{"formula": "Hf2Co3Ga", "sg": "P63/mmc", "xc": "DFT-r2SCAN", "Fermi-level DOS projected onto Hf 5d orbitals (per eV per Hf atom)": 0.38, "Fermi-level DOS projected onto Co 3d orbitals (per eV per Co atom)": 0.45, "Fermi-level DOS projected onto Ga 4s orbitals (per eV per Ga atom)": 0.006, "Fermi-level DOS projected onto Ga 4p orbitals (per eV per Ga atom)": 0.17}
{"formula": "Co-Ir compound Co2Ir", "sg": "P6/mmm", "xc": "DFT-r2SCAN", "Fermi-level DOS projected onto Co 3d orbitals (per eV per Co atom)": 0.54, "Fermi-level DOS projected onto Ir 5d orbitals (per eV per Ir atom)": 0.54}